| compound | symmetry | system | method | remark | surface energy [J m-2] |
|---|---|---|---|---|---|
| Zn3WO6 | #146 | (01-15) slab | r2SCAN+rVV10 | - | 1.2 |
| Th4Ge3N2 | #12 | (20-3) slab | DFT-r2SCAN | - | 1.0 |
| Zr2Fe3Al | #194 | (0001) slab | r2SCAN+rVV10 | - | 2.5 |
| GaRuO4 | #13 | (120) slab | DFT-r2SCAN | - | 1.2 |
| KCdAsO4 | #62 | (011) slab | DFT-r2SCAN | - | 0.6 |
| BaCu3O4 | #65 | (001) slab | DFT-r2SCAN | - | 0.6 |
| Sr3NiZn2 | Pnma | (010) surface, no spin | r2SCAN+rVV10 | - | 0.7 |
| Y2MgO | #166 | (0001) slab | DFT-r2SCAN | - | 1.0 |
| PbZn31O16Se16 | #5 | (11-1) slab | DFT-r2SCAN | - | 0.5 |
| Al8Ge | #139 | (110) slab | DFT-r2SCAN | - | 0.9 |
| Sr4CdO5 | #166 | (10-17) slab | DFT-r2SCAN | - | 0.8 |
| Sc3Cu2Ga | P-3m1 | (10-18) surface | r2SCAN+rVV10 | - | 1.7 |
| NbCu4Sn | #216 | (111) slab | DFT-r2SCAN | - | 1.0 |
| KPt3Ga2 | #191 | (10-10) slab | DFT-r2SCAN | - | 1.1 |
| LaNiAg | #63 | (131) slab, non-spin-polarized | DFT-r2SCAN | - | 0.9 |
| MgBe15Sn16P32 | #81 | (101) slab | DFT-r2SCAN | - | 1.0 |
| AgZn2GaS4 | #121 | (102) slab | DFT-r2SCAN | - | 0.5 |
| SrPdGe3 | I4mm | (101) surface | DFT-r2SCAN | - | 0.9 |
| CoSn2 | #140 | (332) slab | DFT-r2SCAN | - | 0.8 |
| BaRu2Sb2 | #139 | (001) slab | DFT-r2SCAN | - | 0.6 |
| Mg3Au6In | #11 | (001) slab | DFT-r2SCAN | - | 0.8 |
| CsSbTeO6 | #149 | (0001) slab | DFT-r2SCAN | may be polar | 0.9 |
| Pd13B2 | #2 | (100) slab | DFT-r2SCAN | - | 1.6 |
| Au2Cd3 | R-3m | (01-18) surface | DFT-r2SCAN | - | 0.6 |
| Ga3GeCN3 | #6 | (011) slab | DFT-r2SCAN | may be polar | 2.0 |
| CuScTe2 | #12 | (100) slab | r2SCAN+rVV10 | - | 0.3 |
| AsTeSe4 | C2/m | (100) surface | r2SCAN+D3 | - | 0.2 |
| Ga2Te3 | #44 | (100) slab | DFT-r2SCAN | - | 0.3 |
| Mg2MnF6 | P-31m | (10-12) surface | r2SCAN+U | - | 0.8 |
| Hf2AuAl3 | #166 | (10-14) slab | DFT-r2SCAN | - | 1.9 |
| NaAlTe2 | #140 | (100) slab | r2SCAN+rVV10 | - | 0.3 |
| Ag3Ge5P6 | I-43m | (100) surface | DFT-r2SCAN | - | 0.9 |